| Crystal | System | Functional | Remark | Result |
|---|---|---|---|---|
| reaction Rh(acac)(cod)* → Rh(cyclo[CH2CH2CHCHCH2CHCHCH])(acac)* + H* on Rh(211) precovered with 4.5 Si per nm² | 1.78 nm² cell, acac: acetylacetonate, cod: 1,5-cyclooctadiene | harmonic transition-state theory on RPBE//rev-vdW-DF2 | may be too fast, as any rise to the separated fragments isn't counted | log10 k_fwd (s⁻¹) at 200 °C -2.8; log10 k_fwd (s⁻¹) at 300 °C -0.1; log10 k_fwd (s⁻¹) at 400 °C 1.8; reactive sticking coefficient at 300 °C (log10) -18.7 |
| the reaction Ru(CH3CH(CH2)CH3)Cl(CO)3* → RuCl(CO)3* + CH3CH(CH2)CH3* on Al/Ru-terminated RuAl(110) | - | harmonic transition-state theory on RPBE//rev-vdW-DF2 | a ligand is bound by another atom than usual; only an estimate, as no saddle converged | log10 k_fwd (s⁻¹) at 200 °C -7.2; log10 k_fwd (s⁻¹) at 300 °C -3.7; log10 k_fwd (s⁻¹) at 400 °C -1.2 |
| reaction NH3* + O* → NH2* + OH* on Ir(111) precovered with 6.8 CN per nm² | surface cell area 1.03 nm² | harmonic transition-state theory on RPBE//rev-vdW-DF2 | the layer rearranges into a higher form than its reference, and a lower one may exist; the search may have missed a lower arrangement of the layer | log10 k_fwd (s⁻¹ per site, unit coverages) at 200 °C -2.6; log10 k_fwd (s⁻¹ per site, unit coverages) at 300 °C 0.3; log10 k_fwd (s⁻¹ per site, unit coverages) at 400 °C 2.3; log10 of the reverse rate coefficient in s⁻¹ per surface site at 300 °C, for unit coverages of the reacting species 9.9 |
| the reaction Si3H8* → SiH3SiH2* + SiH3* on Si-terminated tetragonal MoSi2(112) precovered with 14.5 F per nm² | 1.24 nm² cell | harmonic transition-state theory on RPBE//rev-vdW-DF2 | the surface itself rearranges; the layer rearranges into a lower form than its reference; the layer has a lower arrangement that the search missed; counts from the reactant's rearranged layer; may include a further rebuilding of the surface; no saddle, and the path may rise further; the reactant is unbound in this method, so this means little | log10 k_fwd (s⁻¹) at 200 °C -11.8; log10 k_fwd (s⁻¹) at 300 °C -7.2; log10 k_fwd (s⁻¹) at 400 °C -4.0 |
| reaction Ru(Me-amd)2(CO)2* → Ru(Me-amd)2(CO)* + CO* on Ru(0001) precovered with 5.7 CO per nm² | 1.59 nm² cell, Me-amd: N,N'-dimethylacetamidinate | harmonic transition-state theory on RPBE//rev-vdW-DF2 | may be too fast, as any rise to the separated fragments isn't counted; the reactant is unbound in this method, so this means little | log10 k_fwd (s⁻¹) at 200 °C 9.8; log10 k_fwd (s⁻¹) at 300 °C 10.5; log10 k_fwd (s⁻¹) at 400 °C 11.0 |
| elementary step MoO2Br2* + Al* ⟶ MoO2Br* + AlBr* on Al-precovered Mo(321) at 5.4 Al per nm² | surface cell area 1.11 nm² | harmonic transition-state theory on rev-vdW-DF2 | this method missed its lab check on clean surfaces' barriers; it may split as it lands; may be too fast, as any rise to the separated fragments isn't counted | log10 k_fwd (s⁻¹ per site, unit coverages) at 200 °C 9.3; log10 k_fwd (s⁻¹ per site, unit coverages) at 300 °C 9.9; log10 k_fwd (s⁻¹ per site, unit coverages) at 400 °C 10.3 |
| *CH2CCHC(CH2)O → *CH2C(O)CHCCH + *H on NiAl(100) (Al-terminated) | - | harmonic transition-state theory on rev-vdW-DF2 | this method missed its lab check on barriers | log10 k_fwd (s⁻¹) at 200 °C 7.4; log10 k_fwd (s⁻¹) at 300 °C 8.4; log10 k_fwd (s⁻¹) at 400 °C 9.1; log10 of the reverse rate coefficient in s⁻¹ per surface site at 300 °C, for unit coverages of the reacting species 4.5 |
| *NH2 + *O → *NH + *OH over Si-terminated HfSi(210) (cell axes b < c < a) | - | harmonic transition-state theory on RPBE//rev-vdW-DF2 | - | log10 k_fwd (s⁻¹ per site, unit coverages) at 200 °C -1.0; log10 k_fwd (s⁻¹ per site, unit coverages) at 300 °C 1.4; log10 k_fwd (s⁻¹ per site, unit coverages) at 400 °C 3.1; log10 of the reverse rate coefficient in s⁻¹ per surface site at 300 °C, for unit coverages of the reacting species 0.2 |
| *CH3O → *CH3 + *O on Ni2Al3(10-11) (Al-terminated) | - | harmonic transition-state theory on RPBE//rev-vdW-DF2 | - | log10 k_fwd (s⁻¹) at 200 °C -3.1; log10 k_fwd (s⁻¹) at 300 °C -0.1; log10 k_fwd (s⁻¹) at 400 °C 2.0; log10 of the reverse rate coefficient in s⁻¹ per surface site at 300 °C, for unit coverages of the reacting species -13.9 |